{"compound": "tetragonal Al6LaMn", "space_group": "P4/mmm, tetragonal", "system": "ferromagnetic (001) sheets with alternating magnetization", "method": "DFT (r2SCAN)", "average DOS within approximately ±0.4 eV of the Fermi level [states/eV per atom]": 0.350, "largest on-site spin moment [Bohr magnetons]": 3.044, "ΔE vs. FM start [meV per Mn atom]": 18.13}
{"compound": "tetragonal CrMoO8Sm2", "space_group": "I-4m2, tetragonal", "system": "+1.5% [001] uniaxial strain", "method": "DFT (PBEsol)", "average DOS within approximately ±0.4 eV of the Fermi level [states/eV per atom]": 1.377, "spin polarization near the Fermi level [%]": 97.86, "largest on-site spin moment [Bohr magnetons]": 5.285, "energy difference ΔE with respect to the unstrained lattice [meV/atom]": 1.799, "uniaxial tensile stress (negative in compression) [GPa]": 2.567}
{"compound": "monoclinic Ag4Pt4ScY3", "space_group": "Cm, monoclinic", "system": "+3.6% [100] uniaxial strain", "method": "r2SCAN+SOC", "average DOS within approximately ±0.4 eV of the Fermi level [states/eV per atom]": 0.437}
{"compound": "MnZn6Ga6", "space_group": "C2/m", "method": "PBEsol+SOC", "average DOS within approximately ±0.4 eV of the Fermi level [states/eV per atom]": 0.430, "largest on-site spin moment [Bohr magnetons]": 2.604, "maximum absolute local orbital moment [Bohr magnetons]": 0.019}
{"compound": "orthorhombic GeMo2Nb4Si3", "space_group": "Immm, orthorhombic", "method": "vdW-DF3-opt2", "average DOS within approximately ±0.4 eV of the Fermi level [states/eV per atom]": 0.645}
{"compound": "tetragonal AgH6Sb", "space_group": "P4/mmm, tetragonal", "system": "P4/mmm configuration, 33% heteroatomic pairs", "method": "MS2", "average DOS within approximately ±0.4 eV of the Fermi level [states/eV per atom]": 0.139}
{"compound": "orthorhombic GeHf3SiTa", "space_group": "Ama2, orthorhombic", "method": "DFT (PBEsol)", "average DOS within approximately ±0.4 eV of the Fermi level [states/eV per atom]": 0.412, "relative energy E_rel (reference: C2 ordering) [meV/atom]": -1.121}
{"compound": "orthorhombic Fe5MnPt6", "space_group": "Cmmm, orthorhombic", "system": "cell parameters taken from MnFe5Ni6", "method": "DFT (r2SCAN)", "average DOS within approximately ±0.4 eV of the Fermi level [states/eV per atom]": 0.573, "spin polarization near the Fermi level [%]": -9.12, "largest on-site spin moment [Bohr magnetons]": 3.383}